DFT results

- Sr3As10P4 (P21/c): r2SCAN+rVV10 static k value 17
- VTcO6 (P1): r2SCAN static k value 32
- OsSbAs (#31): r2SCAN static k value 30
- Th$_{2}$Si(P$_{2}$O$_{7}$)$_{3}$ (#4): r2SCAN static k value 8
- Cs$_{4}$Ta$_{3}$SbF$_{24}$ (#148): r2SCAN static k value 6
- PbHfF$_{6}$ (#225): r2SCAN static k value 8
- Ga$_{4}$GeSiS$_{2}$ (#82): r2SCAN static k value 15
- CuZnP (#216): r2SCAN static k value 37
- Cs$_{2}$KSc$_{3}$Hf$_{2}$S$_{10}$ (#12): r2SCAN+rVV10 static k value 14
- Cs$_{2}$Na$_{3}$(CN$_{2}$)$_{2}$(N$_{3}$) (#1): r2SCAN static k value 8
- AcBN$_{2}$ (#36): r2SCAN static k value 20
- Cu$_{3}$PSe$_{4}$ (copper selenophosphate) (#31): r2SCAN static k value 14
- c-sodium tetraselenophosphate: r2SCAN+rVV10 static k value 11
- UV$_{2}$O$_{8}$ (uranyl metavanadate) (#12): r2SCAN+rVV10 static k value 46
- NaClO2 (C2/c): r2SCAN+rVV10 static k value 4
- CaSiF₆ (R3, #146): r2SCAN static k value 10
- NaLiZrF$_{6}$ (#162): r2SCAN static k value 7
- CsNaPb2Te3 (R3m): r2SCAN static k value 36
- Ba2B3S6Br (P-6): HSE06 static k value 7
- Na2PdTe2 (Cmc21): r2SCAN static k value 15
- BeHfSe$_{3}$ (#36): r2SCAN+rVV10 static k value 16
- Mg$_{3}$ZnO$_{4}$ (#221): r2SCAN static k value 12
- AgPbMgF$_{7}$ (#62): r2SCAN static k value 7
- Na$_{2}$Ni$_{3}$S$_{4}$ (#70): r2SCAN static k value 17